1. GeO2 on Ge(001), Ge atom (bonded to 4 O at 1.73 to 1.75 Å; 1.5 Å into the amorphous GeO2 from the interface) in a stack: PBEsol ΔSCF on HSE06 geometries (remark: atoms' shifts narrowly missed their lab check; one small model of the interface; includes this model's interface dipole) core-level Ge 2p binding-energy shift (relative to the mean line inside the Ge) 1.80 eV, initial-state part of the Ge 2p shift (relative to the mean line inside the Ge) 0.13 eV, final-state (screening) part of the Ge 2p shift (relative to the mean line inside the Ge) 1.67 eV